crystal & space group & case & functional & remark & result \\
\hline
GeTiZr & P-62m, no. 189 & - & HLE17 & - & density of states within about 0.2 eV of the Fermi energy 0.823 states/eV per atom \\
CuGaY$_{2}$(110) slab & P4/mmm, no. 123 & 4.9 Å thick layer & LDA & - & density of states within about 0.2 eV of the Fermi energy 1.200 states/eV per atom \\
Br$_{6}$Cu$_{2}$Mo & R-3, no. 148 & atomically thin sheet, 2-layer stack & LDA & - & density of states within about 0.2 eV of the Fermi energy 0.527 states/eV per atom; spin polarisation in the vicinity of the Fermi level 99.54 %; highest spin magnetic moment among all atomic sites 1.664 μ_B \\
MgRh$_{2}$Ta(110) slab & P4/mmm, no. 123 & 6.4 Å thick layer & PBEsol & - & density of states within about 0.2 eV of the Fermi energy 0.822 states/eV per atom \\
Pd$_{3}$S$_{2}$(10-11) slab & R32, no. 155 & 13.1 Å thick layer & optB88-vdW & - & density of states within about 0.2 eV of the Fermi energy 0.430 states/eV per atom \\
Ba$_{2}$BiCaO$_{6}$ & R-3, no. 148 & - & HSE06 & - & density of states within about 0.2 eV of the Fermi energy 0.776 states/eV per atom \\
CuNiSiSr(11-20) slab & R3m, no. 160 & 4.0 Å thick layer & optPBE-vdW & - & density of states within about 0.2 eV of the Fermi energy 0.959 states/eV per atom \\
CoNi$_{2}$Pd & P4/mmm, no. 123 & - & r2SCAN & - & density of states within about 0.2 eV of the Fermi energy 0.913 states/eV per atom; Fermi-surface average of v$_{F}$ 3.681 10⁵ m/s; spin polarisation in the vicinity of the Fermi level -63.33 %; highest spin magnetic moment among all atomic sites 2.068 μ_B \\
CaCo$_{4}$LaP$_{4}$ & P4/mmm, no. 123 & - & r2SCAN & - & density of states within about 0.2 eV of the Fermi energy 0.497 states/eV per atom; spin polarisation in the vicinity of the Fermi level 15.01 %; highest spin magnetic moment among all atomic sites 0.760 μ_B \\
InTa$_{3}$(110) slab & P4/mmm, no. 123 & 4.8 Å thick layer & BLYP & doubtful & density of states within about 0.2 eV of the Fermi energy 1.188 states/eV per atom \\
Ga$_{2}$LaPt & - & (001)-oriented film, approximately 9 Å thick, indexed in the ordered unit cell, with Al on the outermost Ga sites & HSE06 & - & density of states within about 0.2 eV of the Fermi energy 0.736 states/eV per atom \\
Al$_{2}$Fe$_{5}$ & R-3m, no. 166 & - & HSE06 & - & density of states within about 0.2 eV of the Fermi energy 0.344 states/eV per atom; spin polarisation in the vicinity of the Fermi level -31.39 %; highest spin magnetic moment among all atomic sites 2.922 μ_B \\
TeTi$_{5}$(100) slab & Cmmm, no. 65 & 4.0 Å thick layer & r2SCAN & - & density of states within about 0.2 eV of the Fermi energy 1.322 states/eV per atom \\
Sc6S5 & C2/m & (110) surface, 15.5 Å film & HISS & - & density of states within about 0.2 eV of the Fermi energy 0.424 states/eV per atom \\
Sc3Cu4Si2 & P-62m & (10-10) surface, 11.0 Å film & WC & - & density of states within about 0.2 eV of the Fermi energy 0.611 states/eV per atom \\
Ir$_{3}$Rh(100) slab & I4/mmm, no. 139 & 9.5 Å thick layer & HSE06 & - & density of states within about 0.2 eV of the Fermi energy 0.798 states/eV per atom \\
NbPdSi(10-10) slab & P-62m, no. 189 & 14.8 Å thick layer & HSE12s & - & density of states within about 0.2 eV of the Fermi energy 0.454 states/eV per atom \\
Nb$_{4}$Ti & C2/m, no. 12 & - & N12 & - & density of states within about 0.2 eV of the Fermi energy 1.548 states/eV per atom \\
BiS$_{4}$Sr$_{3}$(100) slab & I4/mmm, no. 139 & 15.0 Å thick layer & r2SCAN & - & density of states within about 0.2 eV of the Fermi energy 0.109 states/eV per atom \\
CaGa$_{3}$Zn(100) slab & I4mm, no. 107 & 4.1 Å thick layer & HSEsol & - & density of states within about 0.2 eV of the Fermi energy 0.374 states/eV per atom \\
BaFeMnP$_{2}$(100) slab & I-4m2, no. 119 & 3.8 Å thick layer & r²SCAN+rVV10 & - & density of states within about 0.2 eV of the Fermi energy 0.326 states/eV per atom; spin polarisation in the vicinity of the Fermi level 41.24 %; highest spin magnetic moment among all atomic sites 3.701 μ_B \\
AsSb$_{2}$Sn$_{3}$(110) slab & I4/mmm, no. 139 & 12.0 Å thick layer & PBEsol & - & density of states within about 0.2 eV of the Fermi energy 0.410 states/eV per atom \\
PdRh$_{2}$Zn$_{3}$ & P4/mmm, no. 123 & - & HSE06 & - & density of states within about 0.2 eV of the Fermi energy 0.286 states/eV per atom \\
Ge$_{2}$YZn$_{2}$ & Cmcm, no. 63 & - & mBEEF & - & density of states within about 0.2 eV of the Fermi energy 0.276 states/eV per atom \\
Au$_{2}$MgSc$_{3}$(110) slab & P4/mmm, no. 123 & 9.7 Å thick layer & MS-B86bl & - & density of states within about 0.2 eV of the Fermi energy 0.920 states/eV per atom \\
Au2GeSb & Pmmn & (100) surface, 12.5 Å film & PBEsol & - & density of states within about 0.2 eV of the Fermi energy 0.429 states/eV per atom \\
NbW & - & (111)-oriented film, thickness of about 7 Å, with substitution of the outermost Nb by V & HSE06 & - & density of states within about 0.2 eV of the Fermi energy 0.543 states/eV per atom; spin polarisation in the vicinity of the Fermi level 14.89 %; highest spin magnetic moment among all atomic sites 2.173 μ_B \\
CuMgSe$_{4}$Zn$_{2}$(100) slab & I-42m, no. 121 & 8.4 Å thick layer & PBEsol & - & density of states within about 0.2 eV of the Fermi energy 0.168 states/eV per atom \\
Ga$_{2}$In$_{3}$Mg$_{4}$ & - & (110)-oriented film, approximately 8 Å thick, indexed in the unit cell of the ordered structure & MS1 & - & density of states within about 0.2 eV of the Fermi energy 0.394 states/eV per atom \\
CuHfPd$_{2}$(100) slab & I4/mmm, no. 139 & 9.8 Å thick layer & HSE06 & - & density of states within about 0.2 eV of the Fermi energy 0.548 states/eV per atom \\
BGaTa$_{4}$(110) slab & P4/mcc, no. 124 & 8.5 Å thick layer & SOGGA & doubtful & density of states within about 0.2 eV of the Fermi energy 0.724 states/eV per atom \\
VB & Pnma & (001) surface, 8.5 Å film & HSE06 & - & density of states within about 0.2 eV of the Fermi energy 0.320 states/eV per atom \\